DFT results

With r2SCAN with HSE06 band edges, we obtain for B on O's site in bixbyite In2O3 in Ia-3 (in the growth that favours it most, with chemical potentials relative to the elements of -2.19 eV for B and -3.07 eV for O) (remark: an unsure finite-size correction; not checked against measurements) a formation energy with Fermi level at valence band top (charge +5) of -8.53 eV, a formation energy with Fermi level at valence band top (charge +4) of -6.88 eV and a formation energy with Fermi level in mid gap of -2.01 eV.